Computed values

ordered Si$_{0.5}$Sn$_{0.5}$ (Pmna, #53), (100) facet, hydrogen-terminated film, 4.2 Å thick; r2SCAN meta-GGA; slab thickness between the outermost non-H nuclei: 2.245 Å; minimum interatomic distance excluding H atoms: 2.352 Å
calcium palladium antimonide Ca$_2$Pd$_3$Sb$_2$ (C2/m, #12), (100) facet, 14.9 Å thick; HSE06 hybrid DFT; calculated E$_{gap}$: 0.00 eV
BaIr (R-3m), (11-20) surface, 6.5 Å film; DFT (PBEsol); DOS spin polarization near E$_F$: 9.75 %; maximum spin magnetic moment on a single atom: 0.151 μB
copper oxide CuO (P4$_2$/mmc, #131), Cr$_{\mathrm{Cu}}$, 1 out of 16; r2SCAN meta-GGA; a-axis lattice constant: 2.885 Å; lattice constant c: 5.181 Å; average distance from the impurity site to the 4 nearest atoms: 1.947 Å; ΔV/V (per-atom volumes): 0.434 %
cadmium tin oxide CdSn$_3$O$_4$ (P2$_1$/m, #11), neutral Cd$_{\mathrm{Sn}}$ (site 2 of 3), 32 atoms per supercell, pure elements as reference; r2SCAN meta-GGA (remark: doubtful: it includes the strain energy of another functional's geometry); defect formation enthalpy ΔH$_f$: 1.58 eV
TaNiSi (Pnma); SevenNet-l3i5 (machine-learned potential); incompressibility: 212 GPa
barium calcium iron oxide Ba$_2$CaFeO$_6$ (Fm$\bar{3}$m, #225), (110) facet, 5.8 Å thick; MACE-MPA-0 (machine-learned potential); surface formation energy: 1.17 J m-2
Al$_4$CO$_4$ (Cmc2$_1$, #36), Pt$_{\mathrm{Al}}$ (site 1 of 3), 1 out of 24; GW (G₀W₀@HSE06); calculated energy separation between the highest filled and lowest empty states: 2.860 eV